First-principles data

Pu$_2$YF$_{11}$ [#72] by r²SCAN+U -> per-atom electron population of the occupied Y(4d) states 0.9, occupied Y 4d band center relative to the valence band maximum -3.39 eV, per-atom electron population of the occupied Pu(6d) states 1.1, occupied Pu 6d band center relative to the valence band maximum -3.51 eV, per-atom electron population of the occupied Pu(5f) states 4.5, occupied Pu 5f band center relative to the valence band maximum -1.07 eV
VAlGa$_2$O$_6$ [#15] by r²SCAN+U -> per-atom electron population of the occupied V(3d) states 3.1, occupied V 3d band center relative to the valence band maximum -2.08 eV, per-atom electron population of the occupied O(2p) states 5.0, occupied O 2p band center relative to the valence band maximum -4.27 eV
Zn3Ni4Sb2O12 [C2/c] by r²SCAN+U -> per-atom electron population of the occupied Sb(5p) states 1.1, occupied Sb 5p band center relative to the valence band maximum -6.41 eV, per-atom electron population of the occupied O(2p) states 5.2, occupied O 2p band center relative to the valence band maximum -4.10 eV
ScSbO3 [C2/c] by r2SCAN -> per-atom electron population of the occupied Sc(3d) states 1.1, occupied Sc 3d band center relative to the valence band maximum -3.22 eV, per-atom electron population of the occupied Sb(5s) states 1.5, occupied Sb 5s band center relative to the valence band maximum -5.77 eV, per-atom electron population of the occupied Sb(5p) states 1.5, occupied Sb 5p band center relative to the valence band maximum -3.35 eV
C$_{16}$H$_6$Cl$_2$N$_4$ [#14] by r²SCAN+rVV10 -> per-atom electron population of the occupied C(2p) states 2.6, occupied C 2p band center relative to the valence band maximum -5.26 eV, per-atom electron population of the occupied H(1s) states 0.7, occupied H 1s band center relative to the valence band maximum -5.95 eV, per-atom electron population of the occupied N(2p) states 3.5, occupied N 2p band center relative to the valence band maximum -4.22 eV
Au$_5$La$_2$Si$_3$ [#72] by r2SCAN -> per-atom electron population of the occupied La(5d) states 2.2, centroid of the occupied La 5d PDOS (E$_F$ = 0) -2.67 eV, per-atom electron population of the occupied La(4f) states 0.2, centroid of the occupied La 4f PDOS (E$_F$ = 0) -2.18 eV, per-atom electron population of the occupied Au(5d) states 9.6, centroid of the occupied Au 5d PDOS (E$_F$ = 0) -5.27 eV
Rb2Sb4O11 [C2/m] by r2SCAN -> per-atom electron population of the occupied Rb(4p) states 6.0, occupied Rb 4p band center relative to the valence band maximum -8.43 eV, per-atom electron population of the occupied Sb(5s) states 0.7, occupied Sb 5s band center relative to the valence band maximum -7.81 eV, per-atom electron population of the occupied Sb(5p) states 1.1, occupied Sb 5p band center relative to the valence band maximum -4.26 eV
NbTi$_2$Ge$_2$ [#127] by r2SCAN -> per-atom electron population of the occupied Ti(3d) states 3.0, centroid of the occupied Ti 3d PDOS (E$_F$ = 0) -1.74 eV, per-atom electron population of the occupied Nb(4d) states 4.4, centroid of the occupied Nb 4d PDOS (E$_F$ = 0) -1.78 eV, per-atom electron population of the occupied Ge(4s) states 1.3, centroid of the occupied Ge 4s PDOS (E$_F$ = 0) -9.39 eV
ordered BaGa$_{1.5}$Al$_{0.5}$ [#69] by r2SCAN -> per-atom electron population of the occupied Al(3p) states 2.5, centroid of the occupied Al 3p PDOS (E$_F$ = 0) -2.00 eV
TaSr$_2$N$_3$ [#36] by r2SCAN -> per-atom electron population of the occupied Ta(5d) states 3.0, occupied Ta 5d band center relative to the valence band maximum -2.67 eV, per-atom electron population of the occupied N(2p) states 4.4, occupied N 2p band center relative to the valence band maximum -1.62 eV
NaHg6Tl [P4/mmm] by r2SCAN -> per-atom electron population of the occupied Hg(5d) states 10, centroid of the occupied Hg 5d PDOS (E$_F$ = 0) -7.24 eV, per-atom electron population of the occupied Tl(6s) states 1.9, centroid of the occupied Tl 6s PDOS (E$_F$ = 0) -6.10 eV, per-atom electron population of the occupied Tl(6p) states 2.2, centroid of the occupied Tl 6p PDOS (E$_F$ = 0) -3.27 eV
Ti6O11 [P-1] by r²SCAN+U -> per-atom electron population of the occupied Ti(3d) states 2.0, occupied Ti 3d band center relative to the valence band maximum -5.49 eV, per-atom electron population of the occupied O(2p) states 4.9, occupied O 2p band center relative to the valence band maximum -5.35 eV
GdFe(CN)$_6$·4H$_2$O [#63] by r²SCAN+rVV10 -> per-atom electron population of the occupied Gd(5d) states 1.3, occupied Gd 5d band center relative to the valence band maximum -4.08 eV, per-atom electron population of the occupied Gd(4f) states 7.0, occupied Gd 4f band center relative to the valence band maximum -2.90 eV, per-atom electron population of the occupied Fe(3d) states 6.6, occupied Fe 3d band center relative to the valence band maximum -2.32 eV
PdCu$_2$K$_3$Br$_9$ [#164] by r²SCAN+U+rVV10 -> per-atom electron population of the occupied K(3p) states 6.0, centroid of the occupied K 3p PDOS (E$_F$ = 0) -12.93 eV, per-atom electron population of the occupied Cu(3d) states 9.7, centroid of the occupied Cu 3d PDOS (E$_F$ = 0) -2.76 eV, per-atom electron population of the occupied Pd(4d) states 8.7, centroid of the occupied Pd 4d PDOS (E$_F$ = 0) -3.12 eV
Mg14NiFeO16 [No. 47] by r²SCAN+U -> per-atom electron population of the occupied Ni(3d) states 8.2, occupied Ni 3d band center relative to the valence band maximum -3.77 eV, per-atom electron population of the occupied Fe(3d) states 6.2, occupied Fe 3d band center relative to the valence band maximum -3.37 eV, per-atom electron population of the occupied O(2p) states 5.5, occupied O 2p band center relative to the valence band maximum -3.85 eV
C$_{14}$H$_{15}$NO$_2$S [#2] by r²SCAN+rVV10 -> per-atom electron population of the occupied C(2p) states 2.9, occupied C 2p band center relative to the valence band maximum -4.10 eV, per-atom electron population of the occupied H(1s) states 0.7, occupied H 1s band center relative to the valence band maximum -5.15 eV, per-atom electron population of the occupied O(2p) states 4.8, occupied O 2p band center relative to the valence band maximum -3.25 eV